Computed values

r2SCAN+D3(BJ) run on Hf2NbTe2 in I4/mmm, neutral Te-on-Hf antisite, 25-atom cell finished: average outward movement of the atoms coordinating the defect site = 0.077 Å, maximum atomic displacement in the host lattice = 0.212 Å
DFT-r2SCAN run on CuAu-I-type AsGa₂Sb, neutral As vacancy, 32-atom cell finished: average outward movement of the atoms coordinating the defect site = -0.198 Å, maximum atomic displacement in the host lattice = 0.240 Å
SevenNet-l3i5 (machine-learned potential) run on Al₇Ti₆ in R3̄m, no. 166, neutral Ti vacancy (16-fold site), 52-atom cell, Ti-rich finished: ΔE_f = 2.17 eV
WC run on rubidium nickel tribromide(101̄0) surface in P6₃/mmc, no. 194, 18.8 Å film (remark: not the ground state) finished: CBM depth below vacuum = 3.86 eV
DFT (LDA) run on MoRu₂, film with its surfaces parallel to the (0001) planes, about 13 Å thick, with Ni for the outermost Ru finished: N(E) within ~0.2 eV of E_F = 0.886 states/eV per atom
DFT-r2SCAN run on CaWO4 in C2/c, Lu substituting for Ca, 1 in 4 finished: mean dopant–neighbour distance over the 8 closest atoms = 2.330 Å
vdW-DF-C09 run on F₃GeK in P2₁/m, no. 11, neutral K interstitial, 30-atom cell, from the pure elements (remark: doubtful: it includes the strain energy of another functional's geometry) finished: ΔE_f = -0.27 eV
DFT-PBEsol run on Ge₂Pd₂Th(100) surface in I4/mmm, no. 139, 4.3 Å film finished: calculated band gap E_g = 0.00 eV
DFT-r2SCAN run on M'-yttrium tantalate, Mo on the Ta site, 1 in 4 finished: total spin moment per cell = 1 μB
DFT-r2SCAN run on CrN₅Ti₂Zr₂ in I4mm, no. 107, neutral Ti vacancy (site 1 of 2), 50-atom cell, from the pure elements (remark: not the ground state) finished: ΔE_f = 3.32 eV
DFT-PBEsol run on O₄V₂Zn in I4₁/amd, no. 141, Mn on the vanadium site, 1 in 8 finished: lattice parameter a = 5.847 Å, c-axis length = 8.374 Å, mean dopant–neighbour distance over the 6 closest atoms = 2.032 Å, relative change in mean atomic volume = 0.195 %
DFT-PBEsol run on As₂In₃Sb in P3̄m1, no. 164, neutral In vacancy (next to 6 As), 24-atom cell, from the pure elements finished: ΔE_f = 1.61 eV
PET-OMAD-S (machine-learned potential) run on Ba2Y2Te3SeH2 in Fmmm finished: formation enthalpy = -1.31 eV/atom
HSEsol run on CoPt2Ni in Pmm2, (110) surface, 4.3 Å film (remark: doubtful: the cells may be in different spin or electronic states, so their differences needn't come from the stated change) finished: net spin moment = 1.06 μB/atom
M06-HF run on RbSc₅Se₈ in C2/m, no. 12 finished: calculated band gap E_g = 6.87 eV
DFT-PBEsol run on Cd₅MgS₄Te₂ in P3m1, no. 156, neutral Te vacancy (next to 1 Cd and 3 Mg), 36-atom cell, from the pure elements finished: ΔE_f = 2.39 eV